First-principles data

Ti5MoN6 in C2/m, -3.6% uniaxial strain along [001], other dimensions held
functional: DFT (PBEsol)
near-Fermi-level density of states (DOS, window half-width ≈ 0.4 eV): 0.417 states/eV per atom
strain energy: 23.15 meV atom⁻¹
uniaxial stress (tension positive): -22.54 GPa

Ti2TaNi2Al11 in P4mm
functional: DFT (PBE)
near-Fermi-level density of states (DOS, window half-width ≈ 0.4 eV): 0.406 states/eV per atom

Mo2S8TaW in No. 156
functional: GFN1-xTB (tight binding)
remark: doubtful: it relaxed to a cell whose proportions differ from the given one's by over 8%
near-Fermi-level density of states (DOS, window half-width ≈ 0.4 eV): 0.223 states/eV per atom
isotropic shear modulus μ (Hill approximation): 26.25 GPa
aggregate Young's modulus Y (VRH): 68.41 GPa
elastic stiffness constant C11: 162.7 GPa
elastic stiffness constant C12: 44.15 GPa
elastic stiffness constant C13: 13.06 GPa

Co2Fe3Ni7 in No. 115, (001) in-plane biaxial strain of +1.2%
functional: DFT (PBEsol)
near-Fermi-level density of states (DOS, window half-width ≈ 0.4 eV): 0.809 states/eV per atom
spin polarisation of the electronic states near the Fermi level: -51.35 %
largest on-site spin moment: 2.770 Bohr magnetons
strain energy: 2.358 meV atom⁻¹
mean in-plane stress σ_∥ (positive = tensile): 3.082 GPa

CN5Ti6 in No. 10, [010]–[100] shear strain: +3.38%
functional: DFT-LDA
near-Fermi-level density of states (DOS, window half-width ≈ 0.4 eV): 0.375 states/eV per atom

Hg2LuMn in No. 123, (100) in-plane biaxial strain of +1%
functional: DFT (PBEsol)
near-Fermi-level density of states (DOS, window half-width ≈ 0.4 eV): 0.683 states/eV per atom
largest on-site spin moment: 3.780 Bohr magnetons
strain energy: 1.303 meV atom⁻¹
mean in-plane stress σ_∥ (positive = tensile): 0.979 GPa

HfMoO8Ti2 in No. 65
functional: r2SCAN meta-GGA
near-Fermi-level density of states (DOS, window half-width ≈ 0.4 eV): 0.187 states/eV per atom
spin polarisation of the electronic states near the Fermi level: 93.58 %
largest on-site spin moment: 0.978 Bohr magnetons

Pd2SSe3 in No. 7, external pressure of 1 GPa
functional: rev-vdW-DF2
near-Fermi-level density of states (DOS, window half-width ≈ 0.4 eV): 0.310 states/eV per atom

CN7Ta8 in No. 6
functional: r2SCAN meta-GGA
near-Fermi-level density of states (DOS, window half-width ≈ 0.4 eV): 0.234 states/eV per atom

GeNi2SiTi2 in No. 11, (010) in-plane biaxial strain of +0.5%
functional: SCAN
remark: doubtful: the average over energy may be far from the value at the Fermi level itself, and can even change the other way
near-Fermi-level density of states (DOS, window half-width ≈ 0.4 eV): 0.485 states/eV per atom

Hf3Nb2O10 in I4/mmm, +1.2% biaxial strain in the (001) plane
functional: r2SCAN meta-GGA
remark: doubtful: the average over energy may be far from the value at the Fermi level itself, and can even change the other way
near-Fermi-level density of states (DOS, window half-width ≈ 0.4 eV): 0.535 states/eV per atom

CrMn2Se3 in No. 12
functional: DFT (PBE)
near-Fermi-level density of states (DOS, window half-width ≈ 0.4 eV): 0.483 states/eV per atom
spin polarisation of the electronic states near the Fermi level: -50.16 %
largest on-site spin moment: 3.762 Bohr magnetons

Co3Pt2Cu3Al8 in Pmm2, +2.4% biaxial strain in the (001) plane
functional: DFT-LDA
near-Fermi-level density of states (DOS, window half-width ≈ 0.4 eV): 0.418 states/eV per atom

Hf2O8VZr in No. 65, (001) in-plane biaxial strain of -1.2%
functional: DFT (PBEsol)
near-Fermi-level density of states (DOS, window half-width ≈ 0.4 eV): 0.306 states/eV per atom
spin polarisation of the electronic states near the Fermi level: 97.97 %
largest on-site spin moment: 0.975 Bohr magnetons
strain energy: 4.012 meV atom⁻¹
mean in-plane stress σ_∥ (positive = tensile): -4.406 GPa

TiVO4 in I41md
functional: DFT (PBE)
near-Fermi-level density of states (DOS, window half-width ≈ 0.4 eV): 0.314 states/eV per atom
spin polarisation of the electronic states near the Fermi level: 93.54 %
largest on-site spin moment: 0.757 Bohr magnetons

N3Sc2Y in No. 12
functional: DFT (PBE)
near-Fermi-level density of states (DOS, window half-width ≈ 0.4 eV): 0.039 states/eV per atom

Al4B2N3P3 in No. 156
functional: SCAN
near-Fermi-level density of states (DOS, window half-width ≈ 0.4 eV): 0.178 states/eV per atom

NbO4V in No. 113
functional: DFT (PBE)
near-Fermi-level density of states (DOS, window half-width ≈ 0.4 eV): 0.337 states/eV per atom
spin polarisation of the electronic states near the Fermi level: 85.84 %
largest on-site spin moment: 1.837 Bohr magnetons

V3CrO8 in Cmmm
functional: optB86b-vdW
near-Fermi-level density of states (DOS, window half-width ≈ 0.4 eV): 0.462 states/eV per atom
spin polarisation of the electronic states near the Fermi level: 66.60 %
largest on-site spin moment: 2.402 Bohr magnetons

CoNi3Si8 in No. 12
functional: PW91
near-Fermi-level density of states (DOS, window half-width ≈ 0.4 eV): 0.186 states/eV per atom

Fe2Mn in No. 12
functional: DFT-LDA
near-Fermi-level density of states (DOS, window half-width ≈ 0.4 eV): 1.109 states/eV per atom
largest on-site spin moment: 1.833 Bohr magnetons

Y2CoSn8 in P4/mmm
functional: DFT (PBE)
near-Fermi-level density of states (DOS, window half-width ≈ 0.4 eV): 0.544 states/eV per atom

Co2Pt3Si10 in No. 139, +2.4% (001) biaxial strain, out-of-plane dimension fixed
functional: r2SCAN meta-GGA
near-Fermi-level density of states (DOS, window half-width ≈ 0.4 eV): 0.175 states/eV per atom
strain energy: 17.81 meV atom⁻¹
mean in-plane stress σ_∥ (positive = tensile): 7.770 GPa

FeNi2Pt3 in No. 10, (001) in-plane biaxial strain of +0.8%
functional: DFT (PBEsol)
near-Fermi-level density of states (DOS, window half-width ≈ 0.4 eV): 1.230 states/eV per atom
spin polarisation of the electronic states near the Fermi level: -32.44 %
largest on-site spin moment: 2.927 Bohr magnetons
strain energy: 2.194 meV atom⁻¹
mean in-plane stress σ_∥ (positive = tensile): 3.521 GPa